First-principles data

Formula, Space group, Case, Method, Remark, Result
orthorhombic ordered Ba0.5Sr0.5CaAg, Amm2, "SL with (m, n) = (1, 1)", optPBE-vdW, doubtful: it includes the strain energy of another functional's geometry, heat of formation -0.21 eV per atom
rhombohedral ordered Ba0.5Sr0.5Ni3, R-3m, "SL with (m, n) = (2, 2)", DFT-PBEsol, -, D(E) averaged from about 0.4 eV below to about 0.4 eV above EF 1.235 states/eV per atom; largest on-site spin moment 0.116 μ_B
monoclinic Bi2InSn2Tl, Pm, "SL with (m, n) = (1, 1)", DFT-PBEsol, doubtful, D(E) averaged from about 0.4 eV below to about 0.4 eV above EF 0.477 states/eV per atom
tetragonal Al2CoFe3In2, P4mm, "SL with (m, n) = (2, 2)", TM, -, magnetic moment 0.58 Bohr magnetons per atom
trigonal NbTi, P-3m1, "SL with (m, n) = (4, 4)", MS-B86bl, -, D(E) averaged from about 0.4 eV below to about 0.4 eV above EF 1.340 states/eV per atom
monoclinic Cl2ILa, P21/m, -, DFT-PBEsol, doubtful, average electron effective mass 3.81 m_0
tetragonal ordered Mg0.5Cd0.5Te0.5Se0.5, P4mm, "SL with (m, n) = (2, 2)", DFT (r2SCAN), -, heat of formation -0.83 eV per atom
monoclinic ordered Si0.5Ge0.5S2, P21, -, GLLB-SC, -, average electron effective mass 1.22 m_0